Mn_5 on Si(111):CH$_3$, one CH$_3$ per outermost Si atom, putative global minimum, unreacted with the surface
functional: GGA-PBEsol
remark: the same calculation in r2SCAN+rVV10 missed its lab check; may include a change of the surface itself; includes a change of depth between the clusters; rests on an intact structure that is metastable against reacting with the surface; a cluster changed between flat and heaped in this method; the flat form may be barely stable, or a saddle; its magnetic state differs between methods
energy to split into adsorbed clusters of 3 and 2 atoms: 1.05 eV